Simulation summary

At the ωB97X-D3(BJ) level, gaseous HfCp(OMe)3⁻ (doublet, anion of: (cyclopentadienyl)trimethoxohafnium) (remark: the ion is at best metastable) shows a spin population on each methoxido ligand from Hirshfeld analysis of 0.04.